Calculated properties

HgZn<sub>4</sub>SeTe<sub>4</sub> (R3m) | PET-OMAD-S+D3(BJ) (machine-learned potential) | volume 27.1 Å3/atom
Cu2ZnGeTe4 (I-4) | DFT-LDA (remark: doubtful: it includes the strain energy of another functional's geometry) | heat of formation -0.13 eV atom⁻¹
TiPd (P4/nmm) | GGA-PBEsol | room-temperature resistivity 21.9 μΩ·cm
BaSr<sub>3</sub>C<sub>8</sub> (C2) | evGW0@r2SCAN | calculated band-gap energy 4.62 eV
Sr2In2O5 (I-42m) | DSH | calculated minimum vertical band gap 4.508 eV
V4W (I4/m) | HSE | volume 13.6 Å3/atom
Sn<sub>2</sub>Cu (I4/mcm) | r2SCAN+SOC | volume 20.8 Å3/atom
CdIrNiPb (F-43m) | RPA@r2SCAN | heat of formation 0.23 eV atom⁻¹
AuGa<sub>2</sub>AlSb<sub>4</sub> (C2/m) | r²SCAN (remark: without LO-TO splitting) | highest phonon wavenumber at q = 0 (without LO–TO splitting) 218 1/cm
Nb<sub>3</sub>Ru<sub>4</sub>Cu (I4/mmm), -3.6% isotropic strain within the (001) plane | HSE | calculated band-gap energy 0.00 eV
Cu<sub>2</sub>ZnIn<sub>2</sub>Se<sub>2</sub>S<sub>3</sub> (Cm) | GGA-PBEsol | volume 21.7 Å3/atom
Sc4Ir3 (R-3m) | r²SCAN | near-Fermi-level density of states (DOS, window half-width ≈ 0.2 eV) 0.585 states/eV per atom
Zn<sub>4</sub>OTe<sub>3</sub> (P-43m), -1.5% isotropic strain within the (001) plane | HSE (remark: doubtful) | calculated band-gap energy 0.54 eV
Cu2TiTe3 (Imm2) | optPBE-vdW (remark: doubtful: the gap is so narrow that the bands may be inverted) | conduction-band effective mass 0.78 m0
Ca2NiAuIn4 (Amm2) | r²SCAN | near-Fermi-level density of states (DOS, window half-width ≈ 0.4 eV) 0.384 states/eV per atom | highest phonon frequency at q = 0 for the cell used in the calculation 190.5 1/cm | mixing enthalpy with respect to Cmcm CaNiIn<sub>2</sub> and Cmcm CaAuIn<sub>2</sub> 6.141 meV per atom
LaAgIn5 (P4/mmm) | r²SCAN | heat of formation -0.36 eV atom⁻¹
CaAlNO (Pmc2<sub>1</sub>) | MACE-MPA-0 (machine-learned potential) | lowest zone-center optical phonon frequency (negative if imaginary) 121.3 1/cm
In3NPAs (P3m1), at 1 GPa | r²SCAN | near-Fermi-level density of states (DOS, window half-width ≈ 0.2 eV) 0.098 states/eV per atom
CrW<sub>2</sub> (C2/m) | vdW-DF3-opt1 | near-Fermi-level density of states (DOS, window half-width ≈ 0.2 eV) 0.590 states/eV per atom
CsNa<sub>2</sub>ScCl<sub>6</sub> (R3) | r²SCAN | volume 28.2 Å3/atom
Mg<sub>5</sub>S<sub>4</sub>Se (R3m) | revTPSS | calculated minimum vertical band gap 2.982 eV
MgCd3STe3 (Pm) | HSE | calculated minimum vertical band gap 1.329 eV
CaRuZn<sub>2</sub> (P4/mmm) | r²SCAN | calculated band-gap energy 0.00 eV
Sr<sub>2</sub>SnO<sub>4</sub> (Cmce) | GGA-PBEsol (remark: without LO-TO splitting) | highest phonon wavenumber at q = 0 (without LO–TO splitting) 733 1/cm
OsPdBi (F-43m) | optB88-vdW | volume 21.4 Å3/atom
RbNa2Ce3S6 (C2/m) | PBEsol+SOC | total magnetic moment per atom 0.24 μB per atom
CrMn<sub>2</sub>Pt (P4/mmm) | DFT-LDA (remark: doubtful) | total magnetic moment per atom 0.36 μB per atom
La<sub>2</sub>Cu<sub>2</sub>GeSi (P4mm) | r²SCAN | theoretical density 6.510 g/cc | average distance from each atom to its closest neighbor 2.700 Å | a 4.340 Å | unit cell dimension c 6.848 Å | mean Cu-site bond distance (CN = 4) 2.570 Å
CeNI (P4/nmm) | r2SCAN+D3(BJ) | volume 24.5 Å3/atom
Zn3CdIn2P2N8 (P1) | PET-MAD-S 1.6 (machine-learned potential) (remark: without LO-TO splitting) | highest phonon wavenumber at q = 0 (without LO–TO splitting) 909 1/cm
Mn<sub>2</sub>AlGe (I4mm) | r²SCAN (remark: doubtful: the cells may be in different spin or electronic states, so their differences needn't come from the stated change) | volume 13.3 Å3/atom
PbCd<sub>3</sub>Se<sub>2</sub>S<sub>2</sub> (C2) | MS1 | heat of formation -0.53 eV atom⁻¹